Calculated properties

At the rMS-RPBEl level, Pd_Si in Cr3Si-type trimolybdenum silicide (1 of 8 replaced) (remark: doubtful: it includes the strain energy of another functional's geometry) shows a substitution energy of 1.22 eV.

According to PBEsol, Mo substituting for Al in WAlO4 (C2/m) (1 in 8) (remark: doubtful: the cells may differ in a second way, such as a distortion that only some of them made, so their differences needn't come from the stated change) has a substitution energy of 4.64 eV.